{"formula": "surface decomposition of CH3CH2CH* to CH3CH2C* + H* on the Si termination of Mo5Si3(110)", "xc": "optB88-vdW//rev-vdW-DF2", "remark": "not checked against measurements", "reaction energy at infinite separation of the adsorbed species [eV]": -0.35}
{"formula": "H interstitial in the interfacial region of Al2O3 on In-terminated (001) InP", "case": "6.1 Å into the InP from interface 2, the lower cation-terminated (001) face of InP against Al2O3, bonded to 1 P at charge +1, bonded to 1 In at charge -1", "xc": "TASK", "remark": "one site in one model; its depth differs with its charge; the same calculation in HSE06 missed its lab check", "+1/-1 trap level above the InP valence band edge [eV]": 1.13}
{"formula": "indium zinc oxide (amorphous, 1 In per 3 Zn)", "case": "In atom (with a share of the trapped electrons; neighbours O at 2.16, 2.19 and 2.40 Å; H at 2.00 Å; nearest metal In at 2.84 Å; 1.63 Å from the defect) at an O vacancy holding one H (charge -1; as H on metal; the missing O was bonded to 3 In and 1 Zn; nearest metals In at 1.6 Å, In at 2.0 Å, Zn at 2.3 Å, In at 2.7 Å and In at 3.6 Å)", "xc": "HSE06 ΔSCF on r2SCAN geometries", "remark": "not checked against measurements; a learned potential made the glass; it may ionize in a larger cell; metals trap two of the electrons, and in HSE06 such forms are almost never as stable as charge +1; without the cell's charged background, about 0.2 eV higher per unit of positive charge", "ΔBE(In 3d) relative to the In mean in the defect-free film [eV]": -0.59}
{"formula": "hafnium oxide", "sg": "Pca21", "case": "defect pair of a H interstitial and Sc on the Hf site, charge -1, spin 1/2, about C1 symmetry, nucleus: Hf with 7 O at 2.05 to 2.22 Å, 4.68 Å from the atom with the most spin", "xc": "r2SCAN on HSE06 geometries", "remark": "hardly checked against measurements for such a metal; this charge is never the stable one; the electron may be partly the host's own; the orbital term is left out, and may be large; the isotropic part lacks core polarization", "¹⁷⁷Hf isotropic hyperfine parameter a_iso [MHz]": 30.1, "¹⁷⁷Hf dipolar HFC A_dip (A∥ = A_iso + 2A_dip) [MHz]": 0.79}
{"formula": "cobalt disilicide", "sg": "Fm-3m", "case": "H interstitial, most favorable position, H 1-fold coordinated by Co", "xc": "DFT (r2SCAN)", "Bader charge on H [e]": -0.30, "H Bader volume [Å3]": 3.7}
{"formula": "decomposition of surface-bound CH3OH to surface-bound CH2OH and H on Mo(321) with 1.2 coadsorbed C6H6 per nm²", "case": "slab area 1.67 × 10⁻¹⁴ cm² per cell", "xc": "optB88-vdW//rev-vdW-DF2", "remark": "the same calculation in rev-vdW-DF2 missed its lab check on clean surfaces' barriers; any barrier to entering the layer is left out", "transition-state energy relative to the gas-phase reactant [eV]": -0.29}
{"formula": "reaction Ir(MeCp)(cod)* → Ir(cod)* + (MeCp)* on Ir(111) precovered with 5.0 O per nm²", "case": "1.61 nm² cell, cod: 1,5-cyclooctadiene", "xc": "harmonic transition-state theory on rev-vdW-DF2", "remark": "this method missed its lab check on clean surfaces' barriers; the barrier may be too high, as the path starts above the reactants' lowest state; any barrier to entering the layer is left out; the saddle is mainly another motion than the bond's breaking; may be too fast, as any rise to the separated fragments isn't counted", "log10 of the reactive uptake coefficient at 300 °C, excluding site blocking by the layer": -1.2}
{"formula": "SiH2Cl2 on Co/Si-terminated CoSi(100) with 3.2 Me-amd nm⁻² preadsorbed", "case": "1.56 nm² cell, Me-amd: N,N'-dimethylacetamidinate", "xc": "r2SCAN+rVV10//rev-vdW-DF2", "remark": "the same calculation in rev-vdW-DF2 missed its lab check on clean surfaces; it may split as it lands; an adsorbed state may be short-lived; the layer has a lower arrangement that the search missed; the slab's lower magnetic state isn't used; the clean surface's cell may differ in width; it binds differently on the clean surface", "change in adsorption energy relative to the clean surface (positive = weaker binding) [eV]": 1.40}
{"formula": "AB-type thermal ALD of HfSi (A = HfBr4, B = SiH3Cl) on Si-terminated HfSi(210) (lattice constants b < c < a)", "case": "doses: 10 Pa for 2 s then 100 Pa for 10 s, with 5 s purges", "xc": "a mean-field microkinetic model on rev-vdW-DF2 (worse than guessing on published processes)", "remark": "this model missed its lab check; no growth of HfSi; that may be false, as this functional puts deposition too far uphill", "net Hf GPC at 100 °C [atoms/nm²]": 0.00, "net Si GPC at 100 °C [atoms/nm²]": 0.00, "net Hf GPC at 200 °C [atoms/nm²]": 0.00, "net Si GPC at 200 °C [atoms/nm²]": 0.00, "net Hf GPC at 300 °C [atoms/nm²]": 0.00, "net Si GPC at 300 °C [atoms/nm²]": 0.00}
{"formula": "bixbyite In2O3", "sg": "Ia-3", "case": "F on O's site next to a vacancy of In, on the In site with 6 O neighbours at a mean 2.19 Å, net spin 1 μB at charge +1 and 0 μB at charge 0", "xc": "hybrid DFT (HSE06)", "remark": "one charge is never the lowest (negative U); a lower electronic state was found; the host also self-traps holes; such barriers missed their lab check, and real ones can be far lower", "ΔE_b for h⁺ capture (Marcus), initial charge state 0 [eV]": 0.03}
{"formula": "fluorinated bixbyite Y2O3(111), with 3.1 bridging F per nm², after adsorbing 1.0 HF per nm²", "case": "1.94 nm² cell", "xc": "r2SCAN+rVV10", "⟨q_Bader⟩, added F, CN_Y = 3 [e]": -0.85, "⟨d(F–Y)⟩ for added F bonded to 3 Y [Å]": 2.441}
{"formula": "β-Si3N4(0001) with a mixed termination of 6.0 NH2 nm⁻² and 6.0 NH nm⁻²", "case": "etch step (*N)GeF3 + HF(g) → *NH + GeF4(g) (HF breaking the last Ge-N back bond; once the site has reacted with 2 HF; Ge in place of the reacting Si atom; the site also has a dative bond to *NH; the site also has a dative bond to *NH2), simulation box with 1.50 nm² in-plane area", "xc": "r2SCAN+rVV10", "remark": "other bonds change too; the reference surface relaxed to a lower form", "E_HOMO of the reacted slab (E_vac = 0, any gas product removed) [eV]": -4.27, "E_LUMO − E_vac of the slab (after the step, any gaseous product desorbed) [eV]": -0.55, "Δμ per cell along the outward normal (final minus initial surface, any gaseous product removed) [e Å]": 0.83}
{"formula": "a bilayer of α-In2Se3-type Ga2Te3 (fourfold side up) on α-In2Se3-type Ga2Te3 (fourfold side down) in AbBcA BcAaB stacking", "case": "sites lettered from the bottom, anions in capitals", "xc": "r2SCAN+rVV10", "remark": "not checked against measurements; a layer's own planes slip at some shifts, so it may keep its form only by symmetry", "VBM with respect to the top-side vacuum level (at 0.30 of the way from Γ to M) [eV]": -4.473, "wavefunction weight on layer 1 from the bottom at the valence band edge E_v [%]": 50, "wavefunction weight on layer 2 from the bottom at the valence band edge E_v [%]": 50, "energy of the conduction band bottom at 0.83 of the Γ-to-M distance, measured from the vacuum level above [eV]": -4.189, "share of the CBM partial charge density in layer 1 from the bottom [%]": 50, "share of the CBM partial charge density in layer 2 from the bottom [%]": 50}
{"formula": "low-density a-InGaZnO4 (ρ = 4.75 g/cm³)", "case": "O atom (neighbours Ga at 1.85 Å (which has 4 O), Zn at 1.94 Å (4 O), Zn at 2.00 Å (4 O)), defect-free, quenched sample 5, rearranged to a lower-energy structure, broadened by 1 eV, energy axis aligned to the experimental ZnO peak", "xc": "r2SCAN with a full core hole", "remark": "not checked against measurements; a learned potential made the glass", "O K-edge absorption cross section at the 1st of 4 peaks [Mb]": 1.09, "X-ray absorption cross-section σ at the 2nd of 4 O K-edge peaks [Mb]": 0.83, "O K-edge XANES peak cross-section (peak 3 of 4) [Mb]": 0.51, "absolute height of the 4th of 4 oxygen K-edge XAS peaks [Mb]": 0.46}
{"formula": "a Si vacancy with added 3 H near the interface of amorphous SiO2 on amorphous InGaZnO4", "case": "1.8 Å into the amorphous SiO2 from interface 1", "xc": "DFT (r2SCAN)", "remark": "one site in one model; includes a wider rearrangement of the stack; an unsure charge correction; not checked against measurements", "E_bind (>0 if bound) with respect to 3 separate H_i at 4.1 Å inside a-SiO2, E_F at the a-InGaZnO4 mid-gap [eV]": 4.49, "H binding energy, positive when bound, referenced to 3 separate H_i 4.1 Å into a-SiO2, E_F at the CBM of a-InGaZnO4 [eV]": 6.41}
{"formula": "aqueous reaction with reactants SiH2F(SiH3) and H2O2 and products H2O and SiHF(OH)(SiH3)", "case": "undissociated solutes at 1 mol L⁻¹ in pure water, no explicit solvent molecules", "xc": "LC-ωPBE-D3(BJ)/SMD//B3LYP-D4", "remark": "checked against only a few measurements", "Gibbs free energy of reaction at 25 °C [kJ/mol]": -438.8}